With r2SCAN, we obtain for O1 Sb2 Ti1 Zr1 (No. 12) an average distance from the Sb site to its first coordination shell of 2.918 Å. With r2SCAN, we obtain for B1 Ga1 In1 Sb3 (No. 8) an average distance from the Sb site to its first coordination shell of 2.486 Å. With PBEsol, we obtain for Sb3Al2AsN2P2 (Cm) (remark: doubtful: the result may have an error that comes from the set-up or the analysis) an average distance from the Sb site to its first coordination shell of 2.558 Å.